Calculated properties

r2SCAN run on BeGaBO4 (R3) finished: mean linear thermal expansion at 300 K in the full quasi-harmonic approximation by r2SCAN = 2.5 10⁻⁶/K, share of the positive part of the expansion at 300 K that modes with a negative Grüneisen parameter cancel, by r2SCAN = 12 %
r2SCAN run on BO3Y (R-3c) finished: mean linear thermal expansion at 300 K in the full quasi-harmonic approximation by r2SCAN = 2.4 10⁻⁶/K, share of the positive part of the expansion at 300 K that modes with a negative Grüneisen parameter cancel, by r2SCAN = 44 %, ratio of the lattice thermal conductivity to the linear expansion at 300 K in r2SCAN = 2.70 MW/m
r2SCAN run on Co4HfSc (F-43m) finished: mean linear thermal expansion at 300 K in the full quasi-harmonic approximation by r2SCAN = 12.2 10⁻⁶/K, share of the positive part of the expansion at 300 K that modes with a negative Grüneisen parameter cancel, by r2SCAN = 0.00 %, thermal stress on silicon for each kelvin (from the expansion by r2SCAN) = 1.90 MPa/K
r2SCAN run on CoNiTaTi (F-43m) finished: mean linear thermal expansion at 300 K in the full quasi-harmonic approximation by r2SCAN = 5.7 10⁻⁶/K, share of the positive part of the expansion at 300 K that modes with a negative Grüneisen parameter cancel, by r2SCAN = 14 %, estimated high-temperature thermal pressure coefficient by r2SCAN = 3.19 MPa/K
r2SCAN run on GaSbO4 (Cmmm) finished: mean linear thermal expansion at 300 K in the full quasi-harmonic approximation by r2SCAN = 5.4 10⁻⁶/K, share of the positive part of the expansion at 300 K that modes with a negative Grüneisen parameter cancel, by r2SCAN = 1 %, ratio of the lattice thermal conductivity to the linear expansion at 300 K in r2SCAN = 6.24 MW/m
r2SCAN run on FGe4Na5Nd4O16 (I-4) finished: mean linear thermal expansion at 300 K in the full quasi-harmonic approximation by r2SCAN = 14.1 10⁻⁶/K, share of the positive part of the expansion at 300 K that modes with a negative Grüneisen parameter cancel, by r2SCAN = 0.00 %, mismatch between 17 × 10⁻⁶/K and the mean linear thermal expansion at 300 K by r2SCAN = 3.9 10⁻⁶/K
r2SCAN run on argutite (GeO2) finished: mean linear thermal expansion at 300 K in the full quasi-harmonic approximation by r2SCAN = 5.4 10⁻⁶/K, share of the positive part of the expansion at 300 K that modes with a negative Grüneisen parameter cancel, by r2SCAN = 1 %, ratio of the lattice thermal conductivity to the linear expansion at 300 K in r2SCAN = 8.83 MW/m; vs lab value: linear thermal expansion coefficient 4.51 10⁻⁶/K (tetragonal, 300 K, directional average)
r2SCAN run on Be2GeO4 (R-3) finished: mean linear thermal expansion at 300 K in the full quasi-harmonic approximation by r2SCAN = 3.1 10⁻⁶/K, share of the positive part of the expansion at 300 K that modes with a negative Grüneisen parameter cancel, by r2SCAN = 7 %, lowest thermal expansion in any direction at 300 K by r2SCAN = 2.6 10⁻⁶/K, highest thermal expansion in any direction at 300 K by r2SCAN = 3.8 10⁻⁶/K
r2SCAN run on YNbN2 (P63/mmc) finished: mean linear thermal expansion at 300 K in the full quasi-harmonic approximation by r2SCAN = 5.7 10⁻⁶/K, share of the positive part of the expansion at 300 K that modes with a negative Grüneisen parameter cancel, by r2SCAN = 0.00 %, ratio of the lattice thermal conductivity to the linear expansion at 300 K in r2SCAN = 14.52 MW/m
r2SCAN+rVV10 run on Be3PoTe2 (P3m1) finished: mean linear thermal expansion at 300 K in the full quasi-harmonic approximation by r2SCAN = 8.3 10⁻⁶/K, share of the positive part of the expansion at 300 K that modes with a negative Grüneisen parameter cancel, by r2SCAN = 1 %
r2SCAN run on AlO6SbTi (P42nm) finished: mean linear thermal expansion at 300 K in the full quasi-harmonic approximation by r2SCAN = 5.1 10⁻⁶/K, share of the positive part of the expansion at 300 K that modes with a negative Grüneisen parameter cancel, by r2SCAN = 4 %, ratio of the lattice thermal conductivity to the linear expansion at 300 K in r2SCAN = 3.06 MW/m
r2SCAN run on Cu3In (P63/mmc) finished: mean linear thermal expansion at 300 K in the full quasi-harmonic approximation by r2SCAN = 21.2 10⁻⁶/K, share of the positive part of the expansion at 300 K that modes with a negative Grüneisen parameter cancel, by r2SCAN = 0.00 %
r2SCAN run on Co2SbV (Fm-3m) finished: mean linear thermal expansion at 300 K in the full quasi-harmonic approximation by r2SCAN = 10.9 10⁻⁶/K, share of the positive part of the expansion at 300 K that modes with a negative Grüneisen parameter cancel, by r2SCAN = 0.00 %, estimated high-temperature thermal pressure coefficient by r2SCAN = 5.99 MPa/K
r2SCAN run on CaHf(BO3)2 (R-3) finished: mean linear thermal expansion at 300 K in the full quasi-harmonic approximation by r2SCAN = 6.0 10⁻⁶/K, share of the positive part of the expansion at 300 K that modes with a negative Grüneisen parameter cancel, by r2SCAN = 5 %, lowest thermal expansion in any direction at 300 K by r2SCAN = 2.1 10⁻⁶/K, highest thermal expansion in any direction at 300 K by r2SCAN = 13.3 10⁻⁶/K, spread of the thermal expansion among the three axes at 300 K by r2SCAN = 11.1 10⁻⁶/K, thermal expansion along the least expanding axis at 300 K by r2SCAN = 2.1 10⁻⁶/K
r2SCAN run on AgO2Y (R-3m) finished: mean linear thermal expansion at 300 K in the full quasi-harmonic approximation by r2SCAN = 3.6 10⁻⁶/K, share of the positive part of the expansion at 300 K that modes with a negative Grüneisen parameter cancel, by r2SCAN = 39 %
r2SCAN run on N8Th6Y3 (P-31m) finished: mean linear thermal expansion at 300 K in the full quasi-harmonic approximation by r2SCAN = 8.3 10⁻⁶/K, share of the positive part of the expansion at 300 K that modes with a negative Grüneisen parameter cancel, by r2SCAN = 0.00 %, thermal pressure coefficient from 300 to 1000 K by r2SCAN = 3.79 MPa/K